DFT results

When substitutional C on the Ge site (C_Ge) in Ge4SeS3 (#2) (ordered alloy, Wyckoff position 2i, coordination 2 S + 1 Se, d_avg = 2.47 Å, Δμ = 0 relative to the pure elements) is calculated with HSE (remark: not checked against measurements), the defect formation energy ΔH_D,q (q = -2, E_F = E_V) is 6.28 eV.
When substitutional Ba on the Al site (Ba_Al) in ScAl7N8 (#8) (ordered alloy structure, 2a position with 4 bonds to N averaging 1.91 Å in the host, growth conditions minimizing the defect formation energy, μ − μ(element) = -0.48 eV for Ba and -2.23 eV for Al) is calculated with r²SCAN with HSE06 band edges (remark: the host itself is unstable; the chemical potentials are unsure; not converged with the cell's size; not checked against measurements), the defect formation energy ΔH_D,q (q = -1, E_F = E_V) is 6.54 eV and the formation energy with the Fermi level at midgap is 3.87 eV.